rhombohedral Zr2Mn3Ni (R-3m, No. 166) / r²SCAN / net moment: 1.23 μB/atom
orthorhombic RbN2 (Immm, No. 71), (010) facet / r²SCAN / surface energy: 0.22 J/m2